Simulation summary

When GeSiC2 [R3m] (-1.2% (11-20) biaxial strain) is calculated with GFN1-xTB (tight binding), the energy relative to the unstrained cell is 4.555 meV/atom and the mean in-plane stress, positive in tension is -5.064 GPa.
When B2 ruthenium aluminide (-1.5% (111) biaxial strain) is calculated with PET-OMat-S (machine-learned potential), the energy relative to the unstrained cell is 7.840 meV/atom and the mean in-plane stress, positive in tension is -6.321 GPa.
When face-centered tetragonal indium (+2% strain applied along the [100] axis) is calculated with PET-OMAD-S (machine-learned potential) (remark: doubtful), the energy relative to the unstrained cell is 0.357 meV/atom and the uniaxial stress, positive in tension is 0.233 GPa.
When titanium (Ti) [P6/mmm] (+1% strain applied along the [1-100] axis) is calculated with EAM (force field), the energy relative to the unstrained cell is 0.659 meV/atom and the uniaxial stress, positive in tension is 1.152 GPa.